DFT results

At the PBE+D3(BJ) level, HfZrS4 (C2/m, No. 12) shows a heat of formation of -1.7 eV atom⁻¹.
According to DFT-PBEsol, TaNbAsP (Imm2, No. 44) has a heat of formation of -0.9 eV atom⁻¹.